Simulation summary

Compound  Symmetry  Functional  Result  expt.
KAs4O6I  P6/mmm, No. 191  vdW-DF3-opt2  theoretical density 4.21 g/cc; formation energy with respect to competing phases -43 meV/atom  -
AuZr5N3  P4/mmm, No. 123  PBE  theoretical density 8.45 g/cc; formation energy with respect to competing phases 7 meV/atom; E_coh per atom 6.84 eV/atom; N(EF) 0.44 per eV per atom  -
Ni2Ga3  P-3m1, No. 164  r2SCAN  theoretical density 7.98 g/cc; formation energy with respect to competing phases -42 meV/atom; E_coh per atom 3.99 eV/atom; N(EF) 0.26 per eV per atom  -
Sr2AlNbO6  P-3m1, No. 164  r2SCAN  theoretical density 5.31 g/cc; formation energy with respect to competing phases 54 meV/atom; E_coh per atom 6.31 eV/atom  -
Ba3Ca2LaSi3  P4/nmm, No. 129  PBE  theoretical density 3.88 g/cc; formation energy with respect to competing phases 45 meV/atom; E_coh per atom 3.46 eV/atom; N(EF) 0.47 per eV per atom  -
LaYAl2O6  Imm2  r2SCAN  theoretical density 5.94 g/cc; formation energy with respect to competing phases 29 meV/atom; E_coh per atom 6.83 eV/atom  -
CsCl-type TlI  Pm-3m, No. 221  r2SCAN+rVV10  theoretical density 7.50 g/cc; formation energy with respect to competing phases 9 meV/atom; E_coh per atom 2.62 eV/atom  density = 7.45 g/cm³ (red cubic), cohesive energy = 98.9 kcal/mol, or 2.14 eV per atom (CsCl type)
Rh3Zn2Ge  Cmmm  r2SCAN  theoretical density 10.56 g/cc; formation energy with respect to competing phases 16 meV/atom; E_coh per atom 4.40 eV/atom; N(EF) 0.24 per eV per atom  -
CsBaPtAu  P2_1/m, No. 11  PBE  theoretical density 7.67 g/cc; formation energy with respect to competing phases 57 meV/atom; E_coh per atom 3.31 eV/atom; N(EF) 0.28 per eV per atom  -
Na3BiS4  P6_3/mmc, No. 194  r2SCAN+rVV10  theoretical density 3.78 g/cc; formation energy with respect to competing phases 33 meV/atom; E_coh per atom 3.20 eV/atom  -
PbCl2F2  I4/mmm  r2SCAN+rVV10  theoretical density 4.06 g/cc; formation energy with respect to competing phases 124 meV/atom; E_coh per atom 3.02 eV/atom  -
CuAuO3  Cc, No. 9  r2SCAN+rVV10  theoretical density 9.08 g/cc; formation energy with respect to competing phases 59 meV/atom; E_coh per atom 3.67 eV/atom  -